Simulation summary

* Ba(OH)F [Imm2]: r2SCAN+rVV10 formation energy per atom -2.77 eV/atom
* BaPbZr2O6 [Amm2]: HSE06 hybrid DFT formation energy per atom -2.97 eV/atom